Within DFT-r2SCAN, Sr4Ta2O9 (Pbcn) is found to have a formation energy per atom of -3.19 eV per atom. Within DFT-r2SCAN, scandium monogermanide (I41/amd) is found to have a formation energy per atom of -0.87 eV per atom. Within DFT-r2SCAN, Y2NiIr4Ge3 (P-4m2) is found to have a formation energy per atom of -0.76 eV per atom. Ni8GaP2 (P-1) was studied in DFT-r2SCAN, where its formation energy per atom equals -0.38 eV per atom. Within DFT-r2SCAN, cubic double perovskite strontium aluminum niobate is found to have a formation energy per atom of -3.29 eV per atom. Cs2PbBr2F2 (I4/mmm) was studied in r2SCAN+rVV10, where its formation energy per atom equals -2.25 eV per atom. Ag4Zn3 (P6/mmm) was studied in DFT-r2SCAN, where its formation energy per atom equals 0.01 eV per atom. Within DFT-r2SCAN, La2MnNbN5 (Cmc21) is found to have a formation energy per atom of -1.21 eV per atom. Within DFT-r2SCAN, Sr2Au4Sn3Sb (P-4m2) is found to have a formation energy per atom of -0.58 eV per atom. LiGaThCl6 (P-31c) was studied in r2SCAN+rVV10, where its formation energy per atom equals -2.03 eV per atom. RbPdNp2Se4 (Cmcm) was studied in r2SCAN+rVV10, where its formation energy per atom equals -1.52 eV per atom. Within DFT-r2SCAN, Ba2InF7 (P21/c) is found to have a formation energy per atom of -3.69 eV per atom. HfNi5P2 (Immm) was studied in DFT-r2SCAN, where its formation energy per atom equals -0.65 eV per atom. Within DFT-r2SCAN, Pt3Al2 (P-3m1) is found to have a formation energy per atom of -0.92 eV per atom. Sr2RhSi3 (Fmmm) was studied in DFT-r2SCAN, where its formation energy per atom equals -0.64 eV per atom. NbIrSe4 (Cm) was studied in r2SCAN+rVV10, where its formation energy per atom equals -0.75 eV per atom.